Computed values

LaMgZn$_2$ (space group Fm$\bar{3}$m); PBE; magnetic moment 0.0 μB/atom
YThPSe$_3$ (space group P2$_1$/m); r2SCAN+rVV10; ΔE$_f$ -1.8 eV/atom